DFT results

crystal, case, functional, remark, isotropic ²⁷Al HFCC [MHz], ²⁷Al anisotropic hyperfine constant b (A∥ = a + 2b) [MHz]
α-Al₂O₃, "point defect Sn_Al, charge 0, spin 1/2, about C3 symmetry, nucleus: Al with 6 O at 1.85 to 1.97 Å, 3.67 Å from the atom with the most spin, mean of 3 alike", DD-PBE0 on HSE06 geometries, this charge is never the stable one; the isotropic part lacks core polarization, 2.66, 0.28